Computed values

Calculations on Ce at a substitutional site in diamond (carbon) with r²SCAN yield a r_min(Ce–C), charge state q = +2 of 1.85 angstrom, a Ce displacement from the ideal lattice site, charge state +2 of 0.34 angstrom, a r_min(Ce–C), charge state q = +1 of 1.89 angstrom, a Ce displacement from the ideal lattice site, charge state +1 of 0.25 angstrom, a r_min(Ce–C), charge state q = 0 of 1.97 angstrom and a Ce displacement from the ideal lattice site, charge state 0 of 0.05 angstrom.
With rev-vdW-DF2, we obtain for the reaction CH2CCCHCHC* + O* → CHCCCHCHC* + OH* on the Rh(211) surface a TS C···H distance (bond cleavage) of 1.37 angstrom, a d(H–O) at the transition state for the incipient bond of 1.27 angstrom, an absolute value of the transition-state imaginary frequency, frozen slab of 1541 cm^-1, a total net Bader charge of the adsorbed species in the TS geometry of -1.32 e and a ΔZPE‡ (forward) of -0.20 eV.
Calculations on tailed-C7 adsorbed on Mo(110) (tailed-C7: a ring of six bare carbon atoms with a seventh on it) with rev-vdW-DF2 yield a d(C_ads–Mo_surf), shortest of 2.03 angstrom and a maximum C-C bond length within the adsorbate of 1.50 angstrom.
Calculations on an O atom (bonded to 1 In, 1 Ga and 2 Zn at 1.89 to 2.23 Å) in amorphous In-Ga-Zn oxide (In:Ga:Zn = 1:3:2) (defect-free, quenched sample 7) with LAK on r2SCAN geometries (remark: such values missed their lab check; a learned potential made the glass) yield an oxygen-17 quadrupolar coupling C_Q of 2.92 MHz.
Calculations on F-doped Ir Σ5 (210)[001] symmetric tilt grain boundary (fcc) (A = 0.83 nm² per solute) with r²SCAN (remark: only its sign was checked against measurements; a lower, rearranged form isn't counted; the fracture surfaces are metastable) yield a free-surface minus interface segregation energy per solute atom (Rice-Wang, negative = embrittling), with the most stable site on either fracture surface of -3.45 eV and a W_sep(segregated) − W_sep(clean), solute at the lowest-energy site on either fracture surface of -0.67 J m⁻².
With r2SCAN+rVV10, we obtain for ClF3 adsorbed on Si(100)-(2×1), with one OH and one H on each dimer, and every OH on the same side of the row (coverage 0.85 per nm², intact) (remark: at best metastable, as a reacted form is lower in r2SCAN+rVV10) a deformation energy of the substrate of 0.14 eV, an adsorbate deformation energy of 0.16 eV, an adsorbate-surface interaction energy relative to the deformed fragments of -1.03 eV, a nonlocal correlation contribution to the adsorption energy (dispersion) of -0.16 eV, a ΔZPE_ads of 0.01 eV and an ω_max of the adsorbate (harmonic) of 645 cm^-1.
With r2SCAN+rVV10//rev-vdW-DF2, we obtain for the MoCl5* + Si* -> MoCl4* + SiCl* step on the Si-terminated Mo5Si3(110) slab (remark: the same calculation in rev-vdW-DF2 missed its lab check; further bonds break past the saddle) an Ea relative to separately adsorbed reactants of 1.15 eV.
Calculations on the gas-phase ion-pair formation e⁻ + WCp → W⁺ + Cp⁻ + e⁻ with ωB97M-V//ωB97X-D3(BJ) (remark: not checked against measurements; a ground state's spin is unsure; a structure keeps a stray imaginary mode) yield a 0 K thermochemical limit for the reaction of 9.17 eV.
With r²SCAN, we obtain for a Tc dopant on a Ga site in monoclinic indium gallium zinc oxide in P2/m, monoclinic (cation-ordered cell, minimum-energy defect configuration for every charge state) (remark: one charge would lose its carrier to a band; not checked against measurements) a charge-state transition level (+/0) referenced to the VBM of 1.92 eV, a ∂(ε(+1/0) − E_VBM)/∂P of -5 meV/GPa and a ∂(E_CBM − ε(+1/0))/∂P of 24 meV/GPa.
Calculations on the reaction O-H* + MoO2Cl2 → O-MoO2Cl* + HCl at a full inhibitor layer of 2,2,6,6-tetramethyl-3,5-heptanedione (enol) (bound by Hthd + OH* → C11H19O2* + H2O; 1.8 per nm²), less one molecule per cell, on a-Al2O3 with an OH site density of 7.2 sites/nm² (surface cell area 1.11 nm², p = 10 Pa) with transition-state theory on r2SCAN+rVV10 (remark: not checked against measurements; one patch of a glass that a learned potential made; the slab has a lower form; with estimated vibrations) yield an Arrhenius activation energy of the reaction from the adsorbed state at 400 °C of 0.67 eV, a log10 of the prefactor of the reaction from the adsorbed state in s⁻¹ at 400 °C of 13.2, a decadic logarithm of the rate coefficient in s⁻¹ for reaction out of the adsorbed state at 400 °C of 8.2, a log10 of the rate constant of the reverse reaction in s⁻¹ at 400 °C of 10.6, a −kB d ln k_des/d(1/T) of the gaseous product at 400 °C of 0.42 eV and a log10(A_des / s⁻¹) for the gaseous product at 400 °C of 15.4.
Calculations on the Al interstitial in monoclinic hafnium dioxide with DD-RSH-CAM (remark: this charge state isn't settled) yield a r_min(Al–O), charge state q = +3 of 1.76 angstrom, a r_min(Al–O), charge state q = +1 of 1.75 angstrom and a r_min(Al–O), charge state q = -1 of 1.96 angstrom.
Calculations on an isolated neutral In–Ta atom pair (head-on impact, CM-frame energies, lowest electronic state obtained) with scalar-relativistic LDA (remark: not checked against measurements; lacks spin-orbit coupling, which matters here) yield a classical turning point at 1 eV of 2.053 angstrom, a classical turning point at 3 eV of 1.945 angstrom, a classical turning point at 10 eV of 1.750 angstrom, a classical turning point at 30 eV of 1.509 angstrom and a classical turning point at 100 eV of 1.223 angstrom.
Calculations on the F interstitial in monoclinic gallia (in the q = -1 charge state) with GGA-PBEsol yield a fluorine–oxygen separation for the 4th to 5th closest neighbouring oxygen atoms of 2.42 angstrom, a bond-stretching force constant k between F and its 4th through 5th closest O atoms of 4.4 eV/Å², a F–O distance (6th nearest O atom) of 2.47 angstrom and a bond-stretching force constant k between F and its 6th closest O atom of 4.2 eV/Å².
Calculations on nitrogen atoms inserted at random interstitial positions in cubic nickel monoaluminide in Pm-3m, cubic (concentration of 2.8 per 100 host sites) with r2SCAN on PBEsol geometries yield an approximate Ni share of the projected DOS at the Fermi level of 90 %, an approximate Al share of the projected DOS at the Fermi level of 8 % and an approximate N share of the projected DOS at the Fermi level of 1 %.
With r2SCAN+rVV10 with HSE06 band edges + a hydrogenic model with r2SCAN's band mass, we obtain for Er on Ge's site in α-GeTe in R3m (with chemical potentials relative to the elements of 0 eV for Er and 0 eV for Ge) (remark: the guest's 4f shell is frozen; not checked against measurements) a ΔEf(q = 0) with the Fermi energy at the VBM of -2.54 eV.
With ωB97X-D3(BJ), we obtain for gaseous Mo(CO)6 (name: hexacarbonylmolybdenum) a Mo–C interatomic distance (central atom to ligand) of 2.060 angstrom, a smallest C–Mo–C bond angle of 90 deg and a widest angle at molybdenum between two Mo–C bonds of 180 deg.